DFT (PBEsol) gives NiPt3Ti4Ge4 in R3m, rhombohedral (biaxial ε∥ = -1.5%, (0001) plane) a hole eff. mass (directional harmonic avg.) of 0.795 mₑ, an E_strained − E_unstrained of 7.412 meV atom⁻¹ and an average in-plane stress (tensile positive) of -4.662 GPa.

DFT (PBE) predicts that Y2HfTiO7 in Cm (-2% biaxial strain in the (010) plane) has a hole eff. mass (directional harmonic avg.) of 1.470 mₑ, an E_strained − E_unstrained of 6.498 meV atom⁻¹ and an average in-plane stress (tensile positive) of -3.243 GPa.

r2SCAN meta-GGA predicts that CdSnSTe in P3m1 has a hole eff. mass (directional harmonic avg.) of 0.384 mₑ.

PBEsol+D3(BJ) predicts that ZnSiN2 in R3m has a hole eff. mass (directional harmonic avg.) of 0.610 mₑ.

r2SCAN meta-GGA predicts that YLuScAlO6 in R3 (on the lattice of LuInScAlO6) has a hole eff. mass (directional harmonic avg.) of 1.955 mₑ.

r2SCAN meta-GGA gives tetragonal SnK2Cl6 (under uniaxial strain of +1.5% in the [001] direction) (remark: doubtful) a hole eff. mass (directional harmonic avg.) of 2.160 mₑ.

rVV10 predicts that ottemannite Sn2S3 in Pnma, orthorhombic (biaxial ε∥ = +2%, (010) plane) has a hole eff. mass (directional harmonic avg.) of 0.767 mₑ, an E_strained − E_unstrained of 2.879 meV atom⁻¹ and an average in-plane stress (tensile positive) of 0.891 GPa.

PBE+D3(BJ) gives TiSn2S6 in P-3m1 (+1.6% biaxial strain in the (0001) plane, other dimensions held) a hole eff. mass (directional harmonic avg.) of 0.936 mₑ, an E_strained − E_unstrained of 5.132 meV atom⁻¹ and an average in-plane stress (tensile positive) of 2.479 GPa.

GLLB-SC predicts that ordered Ga0.5Al0.5P0.5As0.5 in P3m1, trigonal has a hole eff. mass (directional harmonic avg.) of 0.250 mₑ.

rVV10 gives Ge2Sc2Te5 in P-3m1, trigonal a hole eff. mass (directional harmonic avg.) of 0.815 mₑ, an isotropic shear modulus μ (Hill approximation) of 20.82 GPa, an isotropic Young's modulus in the Voigt–Reuss–Hill (VRH) scheme of 52.36 GPa, an elastic stiffness coefficient c11 of 74.90 GPa and an elastic stiffness coefficient c12 of 20.25 GPa.

r2SCAN+D3(BJ) gives ordered AlSe0.5S0.5 in P3m1, trigonal a hole eff. mass (directional harmonic avg.) of 0.599 mₑ.

rev-vdW-DF2 gives SnGeO4 in Pnc2 a hole eff. mass (directional harmonic avg.) of 2.107 mₑ.

GLLB-SC predicts that an ultrathin sheet of ordered MoS1.5Te0.5 (-3% in-plane biaxial strain) has a hole eff. mass (directional harmonic avg.) of 5.386 mₑ.

r2SCAN meta-GGA gives NbK6AsSe8 in R3, rhombohedral a hole eff. mass (directional harmonic avg.) of 1.307 mₑ.

PBEsol+D3 predicts that CaBeO4 in P21/c has a hole eff. mass (directional harmonic avg.) of 2.348 mₑ.

DFT-LDA predicts that sinoite (Si2N2O) (under uniaxial strain of -1% in the [100] direction) has a hole eff. mass (directional harmonic avg.) of 2.278 mₑ.

mBJ gives α-AlF3 in R-3c, rhombohedral (P = 8 GPa) (remark: doubtful) a hole eff. mass (directional harmonic avg.) of 5.057 mₑ.

DFT (PBEsol) predicts that MgPbSeTe in P3m1, trigonal has a hole eff. mass (directional harmonic avg.) of 0.448 mₑ.

DFT-LDA gives MgZn4O5 in R3m (+3% biaxial strain in the (0001) plane) a hole eff. mass (directional harmonic avg.) of 0.451 mₑ.

PBE+D3(BJ) predicts that ordered W0.25Mo0.75S2 in Pmm2, orthorhombic (biaxial ε∥ = -1%, (010) plane) has a hole eff. mass (directional harmonic avg.) of 0.733 mₑ, an E_strained − E_unstrained of 3.184 meV atom⁻¹ and an average in-plane stress (tensile positive) of -2.882 GPa.

LAK predicts that KCuZrS3 in Cmcm (remark: doubtful) has a hole eff. mass (directional harmonic avg.) of 0.667 mₑ.

DFT (PBEsol) predicts that ordered Al0.75In0.25N in I4/mmm, tetragonal (under uniaxial strain of +1.2% in the [001] direction) (remark: doubtful) has a hole eff. mass (directional harmonic avg.) of 0.449 mₑ.

DFT-LDA gives Ba3In2O6 in I4/mmm a hole eff. mass (directional harmonic avg.) of 1.176 mₑ.

DFT (PBEsol) gives Al2Ga4P3As3 in Cm, monoclinic a hole eff. mass (directional harmonic avg.) of 0.223 mₑ.

GLLB-SC gives an ultrathin sheet of MoO3 (+2.25% in-plane biaxial strain) a hole eff. mass (directional harmonic avg.) of 1.407 mₑ.

rVV10 gives ordered Ba0.5Ca0.5TiO3 in P4/mmm, tetragonal (under uniaxial strain of +1% in the [110] direction) (remark: doubtful) a hole eff. mass (directional harmonic avg.) of 1.213 mₑ.

DFT (PBE) gives RbInTe2 in I4/mcm a hole eff. mass (directional harmonic avg.) of 0.738 mₑ.

PBE+D4+U gives MgSiO3 in Ibam, orthorhombic a hole eff. mass (directional harmonic avg.) of 2.198 mₑ.

PBE+D3(BJ) predicts that ScSb3SeTe5 in Cm, monoclinic has a hole eff. mass (directional harmonic avg.) of 0.303 mₑ.

WC predicts that ZnSiCl6 in R-3, rhombohedral (remark: doubtful) has a hole eff. mass (directional harmonic avg.) of 2.167 mₑ.

RPBE gives CaPdBr6 in R-3 (remark: doubtful) a hole eff. mass (directional harmonic avg.) of 3.384 mₑ.

PBEsol+U gives BaSnTi2O6 in Pmm2 a hole eff. mass (directional harmonic avg.) of 0.647 mₑ.